First-principles data

Task: estimate the rMS-RPBEl result for RhLiS2 (P-3m1).
Answer: average volume per atom 16.0 Å3/atom

Q: What does PET-OMat-S (machine-learned potential) give for Cu8Ni3Co (P-3m1)?
A: The ΔEf is 0.04 eV per atom.

Q: What does PBEsol+DMFT give for Al4CuTi (I4/mmm)?
A: The highest long-lived on-site d-electron moment in the paramagnetic (PM) phase is 0.377 Bohr magnetons, the largest instantaneous d-shell magnetic moment is 1.701 Bohr magnetons and the quasiparticle mass enhancement is 1.179.

Task: estimate the DFT (PBEsol) result for Pb4O2SBr2 (C2/m).
Answer: theoretical Eg (direct) 1.610 eV

Q: What does SOGGA11 give for MgGa2SnO6 (P-3m1) (remark: doubtful)?
A: The ⟨ε∞⟩ is 3.679 and the mean long-wavelength refractive index is 1.918.

Task: estimate the DFT (r2SCAN) result for cubic aluminium arsenide ([001], [110] shear strain component = +1.5%).
Answer: elastic strain energy 0.935 meV per atom and stress in shear 0.874 GPa

Q: What does DFT (PBEsol) give for ordered Mo0.5W1.5Ta (Cmm2)?
A: The incompressibility is 272 GPa.

Q: What does DFT (PBEsol) give for Al3AuCa3Si2 (P-62m)?
A: The ΔEf is -0.59 eV per atom.

Task: estimate the DFT (LDA) result for Ni4Li2As3P (Amm2) (remark: doubtful: it includes the strain energy of another functional's geometry).
Answer: enthalpy of mixing ΔH_mix from the I4/mmm end members LiNi2P2 and LiNi2As2 6.223 meV per atom

Task: estimate the DFT (r2SCAN) result for Rb2PdF5 (P4/mmm) (+1.2% biaxial strain in the (100) plane).
Answer: minimum optical phonon frequency ω_min at the Γ point (imaginary modes negative) 51.76 1/cm

Task: estimate the DFT (LDA) result for AgNaS (P63/mmc).
Answer: minimum optical phonon frequency ω_min at the Γ point (imaginary modes negative) 36.20 1/cm

Task: estimate the hybrid DFT (HSE06) result for Sc2CuAuO4 (P-6m2) (at p = 4 GPa).
Answer: average volume per atom 12.9 Å3/atom

Task: estimate the DFT (PBEsol) result for Ru2VNb (P4/mmm).
Answer: average DOS within approximately ±0.2 eV of the Fermi level 1.531 states/eV per atom, avg. Fermi velocity vF 3.308 10⁵ m/s, Hill-averaged shear modulus GH 64.94 GPa, Young's modulus E in the Hill approximation 179.9 GPa, elastic stiffness c11 357.4 GPa and elastic stiffness c12 203.9 GPa

Q: What does vdW-DF2 give for KFrCl2 (R-3m)?
A: The minimum optical phonon frequency ω_min at the Γ point (imaginary modes negative) is 62.94 1/cm.

Q: What does SevenNet-l3i5 (machine-learned potential) give for In2TeSSe (Cc)?
A: The minimum optical phonon frequency ω_min at the Γ point (imaginary modes negative) is 30.14 1/cm.

Q: What does optB86b-vdW give for NaLiCoSnO4 (P2/m)?
A: The magnetic moment per atom is 0.38 μ_B/atom.

Task: estimate the PET-OMAD-S+D3(BJ) (machine-learned potential) result for ordered In0.5Al0.5Se (Cm) (remark: doubtful: it relaxed to a cell whose proportions differ from the given one's by over 8%).
Answer: ΔEf -0.58 eV per atom

Task: estimate the PET-OMat-S (machine-learned potential) result for AlNbO4 (I-4m2) (+2% biaxial strain in the (001) plane, other dimensions held).
Answer: elastic strain energy 12.43 meV per atom and average in-plane normal stress (+ tensile, − compressive) 8.014 GPa

Q: What does DFT (PBEsol) give for Zn2BeSeTe2 (P3m1)?
A: The minimum optical phonon frequency ω_min at the Γ point (imaginary modes negative) is 40.62 1/cm.

Q: What does DFT (PBEsol) give for NbLuSe4 (C2/c)?
A: The average DOS within approximately ±0.4 eV of the Fermi level is 0.189 states/eV per atom, the Hill-averaged shear modulus GH is 28.96 GPa, the Young's modulus E in the Hill approximation is 76.33 GPa, the ν (Hill average) is 0.318, the polycrystalline longitudinal sound velocity is 3.946 km/s and the speed of sound (shear waves, polycrystal) is 2.039 km/s.

Q: What does SCAN give for BiFePbSrO6 (F-43m) (remark: not the ground state)?
A: The average DOS within approximately ±0.2 eV of the Fermi level is 0.107 states/eV per atom, the spin polarization near the Fermi level is 44.84 % and the highest spin moment of any atom is 2.872 Bohr magnetons.

Task: estimate the r2SCAN+D3(BJ)-ATM result for LiRb2AsF6 (Fm-3m).
Answer: theoretical Eg (direct) 5.324 eV

Task: estimate the hybrid DFT (HSE06) result for Au6NbTa2 (R-3m).
Answer: average DOS within approximately ±0.4 eV of the Fermi level 0.237 states/eV per atom, Hill-averaged shear modulus GH 72.59 GPa, Young's modulus E in the Hill approximation 194.6 GPa, ω_max(Γ) of the simulation cell 183.5 1/cm, enthalpy of mixing ΔH_mix from the P6/mmm end members NbAu2 and TaAu2 -2.158 meV per atom and ν (Hill average) 0.340

Q: What does PET-OMat-S (machine-learned potential) give for Al3RuMn2 (P4/mmm)?
A: The average volume per atom is 13.2 Å3/atom.